Calculated properties

IrCl(CO)3·(CH3)2NNH2 adduct preceding gas-phase protolysis to Ir(CH3N(CH3)NH)(CO)3 and HCl, singlet; ωB97X-D3(BJ); r_Ir–Cl (bond cleaved in the reaction) 2.38 Å; Ir–Cl Mayer BO (bond cleaved in the reaction) 0.66; r_H–N (bond cleaved in the reaction) 1.02 Å; H–N Mayer BO (bond cleaved in the reaction) 0.97; Ir–N distance (bond formed in the reaction) 2.43 Å; Mayer bond order for the iridium–nitrogen bond established in the course of the reaction 0.12
O-covered W(110) (0.50 ML, threefold sites, 2×1), surface W atom (bonded to O, H and 10 W; 1.2 Å below the adsorbate-free surface's top heavy atom) beside the adsorbed product of the step MeOH → OMe* + H* (MeOH dissociates at a bond to H), coverage 0.88 per nm²; PBEsol ΔSCF on r2SCAN+rVV10 geometries (remark: its lab check passed, but had no case like this; the product may have lower forms); EB(W 4f7/2) (EF = 0, calibrated to one experimental line) 31.55 eV; W 4f7/2 CLS relative to the substrate component 0.15 eV